Task: estimate the RPBE result for a manganese-for-cobalt substitution in cobalt monosilicide (CoSi) in P213 (remark: it's magnetic in only some functionals).
Answer: local magnetic moment of the Mn defect atom along the cell's 0.00 μB